First-principles data

r2SCAN+D3(BJ) run on S₆TaZr₂ [P3̄m1, no. 164], on the lattice of TaZr2Se6 finished: lowest optical phonon frequency at Γ (imaginary shown as negative) = 13.14 1/cm
r²SCAN run on AcAs₄K₂LaLi₄ [C2/m, no. 12], +1% biaxial strain in the (001) plane finished: lowest optical phonon frequency at Γ (imaginary shown as negative) = 67.70 1/cm, ⟨ε∞⟩ = 7.692, long-wavelength index of refraction (isotropic average) = 2.773
PBEsol run on Ga4CN2O [I-42m] finished: lowest optical phonon frequency at Γ (imaginary shown as negative) = 164.2 1/cm, lattice thermal conductivity at 300 K, averaged over x, y and z = 52.49 W/m·K, κL perpendicular to c at 300 K = 51.99 W/m·K, phonon thermal conductivity along the c-axis at 300 K = 53.48 W/m·K, orientation-averaged phonon thermal conductivity at 300 K for isotopically pure material = 54.43 W/m·K
PBEsol run on Al₂In₂N₃P [Cm, no. 8], +1.5% uniaxial strain along [001] finished: lowest optical phonon frequency at Γ (imaginary shown as negative) = 85.33 1/cm
PBEsol run on Au₃Ca₂ [P3̄m1, no. 164] finished: lowest optical phonon frequency at Γ (imaginary shown as negative) = 38.44 1/cm
PBEsol run on AsMg₄P₂Rb [P4/mmm, no. 123] finished: lowest optical phonon frequency at Γ (imaginary shown as negative) = 33.48 1/cm, ⟨ε∞⟩ = 6.973, long-wavelength index of refraction (isotropic average) = 2.641
PBEsol run on BaHgP₂Sr [Cmc2₁, no. 36] finished: lowest optical phonon frequency at Γ (imaginary shown as negative) = 51.82 1/cm
PET-OMAD-S (machine-learned potential) run on In₃LaPt [I4mm, no. 107] (remark: doubtful: it relaxed to a cell whose proportions differ from the given one's by over 8%) finished: lowest optical phonon frequency at Γ (imaginary shown as negative) = 40.52 1/cm
PET-OMat-S (machine-learned potential) run on A15 Ta3Au [Pm-3n] finished: lowest optical phonon frequency at Γ (imaginary shown as negative) = 60.55 1/cm
PBEsol run on chalcopyrite CGSe, +0.8% uniaxial strain along [100] finished: lowest optical phonon frequency at Γ (imaginary shown as negative) = 63.02 1/cm
rVV10 run on SnGe3SeTe3 [Pm], -1% biaxial strain in the (001) plane finished: lowest optical phonon frequency at Γ (imaginary shown as negative) = 17.02 1/cm
PBEsol run on KAgO2 [C2/c] finished: lowest optical phonon frequency at Γ (imaginary shown as negative) = 95.06 1/cm
r²SCAN run on Ba₂HfS₂Se₂ [I4/mmm, no. 139] finished: lowest optical phonon frequency at Γ (imaginary shown as negative) = 59.85 1/cm
MACE-MPA-0 (machine-learned potential) run on LaSi₂Y [Pmc2₁, no. 26] finished: lowest optical phonon frequency at Γ (imaginary shown as negative) = 84.51 1/cm
HSE06 run on Cs₂HgSe₄Si [I4̄2m, no. 121] finished: lowest optical phonon frequency at Γ (imaginary shown as negative) = 26.90 1/cm
PET-OMAD-S+D3(BJ) (machine-learned potential) run on BaO₁₈Pb₂V₆ [C2, no. 5], +3% shear strain between [001] and [010] finished: lowest optical phonon frequency at Γ (imaginary shown as negative) = 39.05 1/cm
PBEsol run on LuSnTi [P4/nmm, no. 129] finished: lowest optical phonon frequency at Γ (imaginary shown as negative) = 67.94 1/cm, e-ph resistivity at 300 K (I ∥ ab) = 38.48 μΩ cm, phonon-induced electrical resistivity in the c direction at 300 K = 101.0 μΩ cm, e-ph coupling constant = 0.270, electronic mean free path at T = 300 K = 4.532 nm
HISS run on Nb2Ru [I4/mcm] finished: lowest optical phonon frequency at Γ (imaginary shown as negative) = -60.23 1/cm
PET-MAD-S 1.6 (machine-learned potential) run on Cd4HgSeTe4 [I-4], +2.4% uniaxial strain along [110], other dimensions held finished: lowest optical phonon frequency at Γ (imaginary shown as negative) = 31.17 1/cm
BLYP run on nickel(III) fluoride (NiF₃) [R3̄c, no. 167], on the lattice of PdF3 finished: lowest optical phonon frequency at Γ (imaginary shown as negative) = -1083 1/cm
r²SCAN run on K2LiScI2Br4 [I4/m], +1.5% biaxial strain in the (110) plane, other dimensions held finished: lowest optical phonon frequency at Γ (imaginary shown as negative) = 10.76 1/cm, ⟨ε∞⟩ = 3.394, long-wavelength index of refraction (isotropic average) = 1.842
HSE06 run on Ni2AuCd [P4/mmm], +1% uniaxial strain along [100], other dimensions held finished: lowest optical phonon frequency at Γ (imaginary shown as negative) = 73.74 1/cm
r²SCAN run on GePb₂Sn₂ [R3̄m, no. 166] finished: lowest optical phonon frequency at Γ (imaginary shown as negative) = 15.56 1/cm
PET-OMAD-S (machine-learned potential) run on HfTiN2S [I4mm], +1% biaxial strain in the (001) plane, other dimensions held finished: lowest optical phonon frequency at Γ (imaginary shown as negative) = 69.53 1/cm
HSE06 run on AuSbSn [P3m1, no. 156], at 6 GPa finished: lowest optical phonon frequency at Γ (imaginary shown as negative) = 107.9 1/cm
r²SCAN run on magnesium carbodiimide (MgCN₂) [P6₃/mmc, no. 194], +4.5% shear strain between [1-100] and [0001] finished: lowest optical phonon frequency at Γ (imaginary shown as negative) = 46.00 1/cm, ⟨ε∞⟩ = 3.219, long-wavelength index of refraction (isotropic average) = 1.794
r²SCAN run on BaCaOTe [P6₃mc, no. 186] finished: lowest optical phonon frequency at Γ (imaginary shown as negative) = 47.88 1/cm, ⟨ε∞⟩ = 4.215, long-wavelength index of refraction (isotropic average) = 2.053, linear birefringence (e-ray index minus o-ray index) = -0.019
MACE-MPA-0 (machine-learned potential) run on WRu2Ag [Ama2] finished: lowest optical phonon frequency at Γ (imaginary shown as negative) = 37.66 1/cm
PBEsol run on Mg₃Rh₄V [R3̄m, no. 166] finished: lowest optical phonon frequency at Γ (imaginary shown as negative) = 122.5 1/cm, e-ph resistivity at 300 K (I ∥ ab) = 16.58 μΩ cm, phonon-induced electrical resistivity in the c direction at 300 K = 23.51 μΩ cm, e-ph coupling constant = 0.202, electronic mean free path at T = 300 K = 9.244 nm
rVV10 run on GeSn3S7Se [P3m1] finished: lowest optical phonon frequency at Γ (imaginary shown as negative) = 18.55 1/cm
PET-MAD-S 1.6 (machine-learned potential) run on Cd₂SeTe₂Zn [I4̄m2, no. 119] finished: lowest optical phonon frequency at Γ (imaginary shown as negative) = 43.35 1/cm
HSE06 run on TiV2Ga3 [Cmmm], -2.4% uniaxial strain along [010] finished: lowest optical phonon frequency at Γ (imaginary shown as negative) = 172.4 1/cm